DFT results

ordered Mg0.25Hg0.5Zn0.25Se (space group No. 160), +2.4% strain along the [0001] axis, no transverse cell relaxation
functional: HSE06
calculated smallest direct gap: 0.844 eV